First-principles data

Calculations on a top Al atom (originally bonded to 3 O) carrying 1 OCH3 (the surface has 1 H on its O atoms) on bare a-Al$_2$O$_3$ slab (1.11 nm² supercell) with r2SCAN+rVV10 (remark: one patch of a glass that a learned potential made) yield a Bader charge of the Al atom of 2.58 e, a total Bader charge of the ligands of -0.86 e, an outward displacement of the Al atom of 0.45 Å, a length of the Al atom's shortest bond to the surface of 1.71 Å and a number of the Al atom's remaining bonds to the surface of 3.